DFT results

Calculations on an O atom (bonded to 2 In and 2 Zn; to 2 In and 1 Zn without the defect; 3.52 Å from the defect) at an O vacancy (charge +2; the missing O was bonded to 3 In and 1 Zn; nearest metals In at 2.4 Å, In at 2.6 Å, Zn at 2.8 Å, In at 3.2 Å and Zn at 3.3 Å) in low-density amorphous InGaZnO4 (5.24 g/cm³) with HSE06 on r²SCAN geometries (remark: such values missed their lab check; a learned potential made the glass; includes a lasting rearrangement of the glass) yield a quadrupole coupling C_Q of ¹⁷O of 2.16 MHz.
With transition-state theory on rev-vdW-DF2//r²SCAN+rVV10, we obtain for MoO2Cl2 adsorbed on a full inhibitor layer of 1,2-ethanedithiol (bound by ethanedithiol + NH2* → C2H5S2* + NH3; 3.4 per nm²), less one molecule per cell, on amorphous Si3N4 with surface densities of 4.3 NH2 and 4.3 NH per nm² (surface cell area 1.16 nm²) (remark: not checked against measurements; one patch of a glass that a learned potential made; the reference layer relaxed to a lower form; the slab has a lower form; with estimated vibrations) a log10 of the rate constant of molecular desorption in s⁻¹ (250 °C) of 12.4.
With HSE06 on r²SCAN geometries, we obtain for a Zn atom (bonded to 5 O; 3.22 Å from the defect) at interstitial H (charge +1; as a hydroxyl; nearest metals Ga at 2.3 Å, Zn at 2.4 Å, Ga at 2.8 Å, In at 3.1 Å and Zn at 3.2 Å) in In-Ga-Zn oxide (amorphous, 4:2:3 metal atomic ratio) (remark: such values missed their lab check; a learned potential made the glass) a quadrupole coupling C_Q of ⁶⁷Zn of -17.8 MHz.
Calculations on the reaction Ta(Cp)* + H* → Ta* + CpH* on Al-terminated Al3Ta(110) with rev-vdW-DF2 (remark: this method missed its lab check; only an estimate, as no saddle converged) yield an activation barrier from the separately adsorbed reactants of 2.85 eV.
With r2SCAN meta-GGA, we obtain for the fluorine–vacancy pair moving on the oxygen sublattice in HfO2 [Pca21, #29] (path: the lowest for long-range travel along one line, charge +3) (remark: the pair may not be bound; a rival form or path lies close; not checked against measurements) a lowest principal value of the saddle's elastic dipole less the ground state's orientation average (positive if it expands the crystal) of -3.2 eV, a middle principal value of the saddle's elastic dipole less the ground state's orientation average (positive if it expands the crystal) of -0.7 eV and a highest principal value of the saddle's elastic dipole less the ground state's orientation average (positive if it expands the crystal) of 9.9 eV.
Calculations on a metal with a share of the trapped electrons at an O vacancy (charge 0) in amorphous In-Ga-Zn oxide (In:Ga:Zn = 2:1:1) with HSE06 ΔSCF on r²SCAN geometries (remark: not checked against measurements; a learned potential made the glass; some sites may ionize in a larger cell; some sites include a lasting rearrangement of the glass) yield a core-level In 3d binding-energy shift (relative to its element's mean in the defect-free film, mean over 29 sites where that is In) of -0.31 eV, a core-level In 3d binding-energy shift (relative to its element's mean in the defect-free film, lowest of 29 sites where that is In) of -1.03 eV, a core-level In 3d binding-energy shift (relative to its element's mean in the defect-free film, highest of 29 sites where that is In) of 0.13 eV, a scatter (1σ) of the core-level In 3d binding-energy shift (over 29 sites where that is In) of 0.28 eV, a core-level In 3d binding-energy shift (relative to its element's mean in the defect-free film, mean over the 5 sites where it's bonded to 3 O) of -0.29 eV and a core-level In 3d binding-energy shift (relative to its element's mean in the defect-free film, mean over the 16 sites where it's bonded to 4 O) of -0.23 eV.
With r2SCAN meta-GGA, we obtain for an O atom (bonded to 3 Ga; 2.89 Å from the defect) at interstitial H (charge +1; as a hydroxyl; nearest metals Ga at 2.4 Å, Ga at 2.7 Å, In at 2.7 Å, Zn at 2.8 Å and Ga at 2.9 Å) in In-Ga-Zn oxide (amorphous, 2:3:1 metal atomic ratio) (remark: not checked against measurements; a learned potential made the glass; without the cell's charged background, about 0.2 eV higher per unit of positive charge; with the core hole its sign may differ) an initial-state O 1s binding-energy shift (relative to its element's mean in the defect-free film) of -0.79 eV and an initial-state O 1s binding-energy shift (relative to the same atom without the defect) of 0.05 eV.
Calculations on titanium substituting for magnesium in MgO (defect charge +2, concentration 1e20 cm⁻³, carrier-phonon scattering not included) with r²SCAN + T-matrix and Boltzmann transport (remark: this method missed its lab check on dopants that give free carriers) yield a mean phonon-defect scattering rate from the mass change alone (2 THz) of 0.095 ns⁻¹, a mean phonon-defect scattering rate from the mass change alone (3 THz) of 0.61 ns⁻¹, a mean phonon-defect scattering rate from the mass change alone (4 THz) of 2.8 ns⁻¹, a mean phonon-defect scattering rate from the mass change alone (6 THz) of 52 ns⁻¹, a mean phonon-defect scattering rate from the mass change alone (8 THz) of 49 ns⁻¹ and a mean phonon-defect scattering rate from the mass change alone (12 THz) of 15 ns⁻¹.